Computed values

Compound  Space group  Case  Functional  Remark  Result
CoCuSi2  Pmn21  on the lattice of CoAuSi2  r²SCAN  -  DOS within ~0.2 eV of EF 0.451 states/eV per atom
NiSi  Pmmn  -4.5% uniaxial strain along [001], other dimensions held  r²SCAN  -  DOS within ~0.2 eV of EF 0.235 states/eV per atom; average band velocity magnitude at EF 6.294 10⁵ m/s; elastic strain energy 38.38 meV/atom; uniaxial stress σ (positive in tension) -26.00 GPa
Al3CoNiRu  P4mm  -  GGA-PBE  -  DOS within ~0.2 eV of EF 0.414 states/eV per atom; intraband plasma frequency ωp (isotropic average) 3.965 eV; basal-plane Drude plasma energy ħω_p 4.247 eV; unscreened plasma frequency along c 3.329 eV; product of resistivity and electron mean free path, averaged over directions 15.99 10⁻¹⁶ Ω m²; in-plane ρ0 × λ (⊥ c) 13.30 10⁻¹⁶ Ω m²
SnCdSe2  P4/mmm  -1.2% uniaxial strain along [001]  GGA-PBEsol  -  DOS within ~0.2 eV of EF 0.199 states/eV per atom
Al6WZr  C2/m  +2% biaxial strain in the (001) plane  GGA-PBEsol  -  DOS within ~0.2 eV of EF 0.379 states/eV per atom; elastic strain energy 9.611 meV/atom; avg. in-plane stress (+ = tension) 4.530 GPa
AlSe2TaTe2  -  free-standing 2D crystal, -3% uniaxial strain along a shortest lattice vector  GGA-PBEsol  -  DOS within ~0.2 eV of EF 0.249 states/eV per atom; uniaxial stress (tension positive) -1.744 N/m
InNiZnZr2  Cmmm  -  LDA  -  DOS within ~0.2 eV of EF 0.602 states/eV per atom
CoGe2Mn2Ru  P-6m2  -  AM05  -  DOS within ~0.2 eV of EF 0.719 states/eV per atom; DOS spin polarization near EF 1.79 %; maximum site-projected spin moment 2.544 Bohr magnetons
Al6TiW  P4/mmm  -  GGA-PBE  -  DOS within ~0.2 eV of EF 0.349 states/eV per atom; Hill shear modulus 92.87 GPa; E_VRH 223.5 GPa; elastic tensor component C11 214.4 GPa; elastic tensor component C12 113.3 GPa; elastic tensor component C13 52.89 GPa
AlIr2W  Fm-3m  -  r²SCAN  -  DOS within ~0.2 eV of EF 1.266 states/eV per atom; average band velocity magnitude at EF 2.730 10⁵ m/s
TiZrTe4  P2/m  -2.4% uniaxial strain along [010]  LDA  doubtful  DOS within ~0.2 eV of EF 0.375 states/eV per atom
InGa4AsSb4  R3m  -  rVV10  doubtful  DOS within ~0.2 eV of EF 0.061 states/eV per atom